Calculated properties

We ran DFT-r2SCAN on Sc2CoAgGa4 (Amm2) and found that its bulk modulus B0 is 105 GPa.
When CaAs (P63/mmc) is calculated with r²SCAN+rVV10, the elastic stiffness constant C11 is 100 GPa, the elastic stiffness constant C12 is 41.3 GPa, the elastic stiffness constant C13 is 22.3 GPa, the elastic stiffness constant C33 is 113 GPa and the elastic stiffness constant C44 is 35.5 GPa.
When K3BN2 (R-3c) is calculated with r²SCAN shifted to the HSE06 gap, the direct absorption onset at α = 1 μm⁻¹ is 3.71 eV, the computed E_onset − Eg is 0.80 eV, the direct absorption onset at α = 10 μm⁻¹ is 4.97 eV, the linear absorption coefficient (direct transitions, 589 nm) is 0.00 per μm and the photovoltaic efficiency limit of a 0.5 μm film from direct optical transitions is 1.1 %.
When AlCu3Mg2 (P63/mmc) is calculated with DFT-r2SCAN, the Fermi-level DOS projected onto Cu 3d orbitals (per eV per Cu atom) is 0.082 and the Fermi-level DOS projected onto Al 3p orbitals (per eV per Al atom) is 0.61.
We ran r²SCAN+rVV10 on C6H16Ag2Br4N2 (P21/c) and found that its computed smallest direct band-gap energy Eg,dir is 3.15 eV.
When SnScRbI6 (P312) is calculated with r²SCAN+rVV10, the atomic volume is 44.7 Å³ per atom.
We ran r²SCAN+rVV10 on Y2LiNaCl8 (Cmmm) and found that its magnitude of e²qQ/h at the Li site is 0.087 MHz, its highest nuclear quadrupole resonance frequency of lithium is 0.044 MHz, its Vzz at the Y nucleus is -6.38 ×10²¹ V/m² and its EFG asymmetry parameter η at the Y site is 0.69.
When Rh2FeTa (P4/mmm) is calculated with DFT-r2SCAN, the Fermi-level DOS projected onto Ta 5d orbitals (per eV per Ta atom) is 0.29, the Fermi-level DOS projected onto Fe 3d orbitals (per eV per Fe atom) is 0.65 and the Fermi-level DOS projected onto Rh 4d orbitals (per eV per Rh atom) is 0.23.
We ran r²SCAN+rVV10 on Bi2ScLiCs2 (Ibam) and found that its electron mass parallel to the c-axis is 1.4 mₑ, its electron m* (∥ a) is 2.2 mₑ and its effective electron mass in the b direction is 15 mₑ.
When LaPd5Al2 (Immm) is calculated with DFT-r2SCAN, the CIELAB lightness is 80, the a* is -1, the CIELAB b* (+ yellow, − blue) is -1 and the CIE 1976 a,b chroma is 2.
We ran DFT-r2SCAN on Ru4Al3Si (R-3m) and found that its average Bader volume of Ru is 19.8 Å^3, its average Bader volume of Al is 4.7 Å^3 and its average Bader volume of Si is 10.5 Å^3.
We ran DFT-r2SCAN on VTiC2 (P63/mmc) and found that its electron occupation of the 3d subshell per titanium atom is 2.8, its electron occupation of the 3d subshell per vanadium atom is 3.8, its occupied V 3d band center relative to the Fermi level is -3.03 eV, its electron occupation of the 2p subshell per carbon atom is 3.3 and its occupied C 2p band center relative to the Fermi level is -3.79 eV.
When NBrCl (P-1) is calculated with r²SCAN+rVV10, the average Bader volume of N is 18.0 Å^3, the average Bader volume of Br is 31.8 Å^3 and the average Bader volume of Cl is 27.9 Å^3.
When Ga2V3TaC2 (P3m1) is calculated with DFT-r2SCAN, the incompressibility K is 191 GPa.
We ran r²SCAN+rVV10 on V2CrS6 (P2/c) and found that its average Bader volume of Cr is 9.0 Å^3, its average Bader volume of V is 8.6 Å^3 and its average Bader volume of S is 23.0 Å^3.
We ran DFT-r2SCAN on Pd4CuSn (C2/m) and found that its ⟨ε2^inter⟩ (800–2500 nm) is 27.